Computed values

DFT-r2SCAN gives NaLiCuOF<sub>2</sub> (Amm2) (remark: the magnetic order is undecided) a magnetization M of 0.01 Bohr magnetons per atom. r2SCAN, Reuss's bound at 300 K predicts that rock-salt ThC (Fm-3m) has a bulk modulus (Reuss bound) at room temperature calculated with r²SCAN of 135.7 GPa. Experiment gives ThC (Fm-3m) a bulk modulus of 125 GPa. DFT-r2SCAN gives Lu<sub>13</sub>Co<sub>18</sub>H<sub>24</sub> (P4/mmm) (remark: the magnetic order is undecided) a largest site-resolved magnetic moment of 1.96 μ_B, a magnetization of 0.62 T, an absolute spin polarisation at the Fermi level of 42 % and an energy of the lowest non-ferromagnetic order relative to the ferromagnetic state of 0.0 meV per magnetic atom. r2SCAN+rVV10 predicts that CoGaSe3 (P3m1) has a magnetization M of 0.00 Bohr magnetons per atom. DFT-HSE06 predicts that GeSi<sub>2</sub>N<sub>4</sub> (Fd-3m) has a theoretical E<sub>g</sub>^dir of 4.75 eV. r2SCAN+rVV10 predicts that Sc<sub>2</sub>SnO<sub>4</sub> (P2<sub>1</sub>/c) has a magnetization M of 0.00 Bohr magnetons per atom. r2SCAN+rVV10 predicts that W2S5 (C2/c) has a magnetization M of 0.00 Bohr magnetons per atom. DFT-r2SCAN gives CeTiGe<sub>2</sub> (I4<sub>1</sub>/amd) (remark: the magnetic order is undecided) a magnetization M of 0.02 Bohr magnetons per atom.